Calculated properties

Formula	Space group	Method	Result
Mn5V4Nb	P4/mmm	r2SCAN	field gradient Vzz (Nb) -3.81 ×10²¹ V/m²; field gradient's asymmetry (Nb) 0.00; quadrupole coupling size (Nb) 29.5 MHz; highest NQR line (Nb) 4.91 MHz
C8HKN4O2	P21/c	r2SCAN+rVV10 shifted to the HSE06 gap	refractive index at long wavelengths 1.95; electronic permittivity 3.81; refractive index at 589 nm 2.27; birefringence at long wavelengths 0.709; birefringence at 589 nm 1.340; onset of direct absorption at 1 per μm 2.36 eV
Ga4CuIrSr2	Amm2	r2SCAN	states at Fermi level with spin-orbit coupling 0.47 per eV per atom
Pt2LaAs2	I4/mmm	r2SCAN	quadrupole coupling size (As) 56.6 MHz; highest NQR line (As) 28.3 MHz